First-principles data

Within HSE06 with spin–orbit coupling, In0.6875Ga0.3125As/AlAs0.25Sb0.75 on InAs(110) is found to have a conduction-band offset (AlAs0.25Sb0.75 minus In0.6875Ga0.3125As) of 1.37 eV, a valence-band offset (In0.6875Ga0.3125As minus AlAs0.25Sb0.75) of -0.0290 eV, a theoretical Eg(In0.6875Ga0.3125As) of 0.137 eV and a theoretical Eg(AlAs0.25Sb0.75) of 1.47 eV.
Within r2SCAN+rVV10 with HSE06 band edges, Bi2Te2S (0001) on top of MoSe2 (0001) is found to have a valence-band offset (Bi2Te2S minus MoSe2) of -0.0655 eV and a conduction-band offset (Bi2Te2S minus MoSe2) of -1.23 eV.
Within r2SCAN meta-GGA, the Sn3Al–HfO2 interface (remark: a learned potential made the glass) is found to have a vacuum work function of the separated metal slab of 4.22 eV and an unrelaxed W_sep of 1.31 J m⁻².
a Nb2AlC (0001)/MnTe (0001) Schottky contact was studied in r2SCAN+rVV10 with HSE06 band edges (remark: this method failed a lab check: a barrier's change between two metals on one substrate), where its φBn equals 1.09 eV and its φBp equals -0.0233 eV.